Simulation summary

cobalt monoboride (CoB), slab cut parallel to the (100) plane, about 8 Å thick; DFT-LDA; electronic DOS in a window of about ±0.2 eV centered on the Fermi energy: 0.734 states/eV per atom
VW3 (Cmmm); WC; electronic DOS in a window of about ±0.2 eV centered on the Fermi energy: 0.486 states/eV per atom; average Fermi velocity: 6.142 10⁵ m/s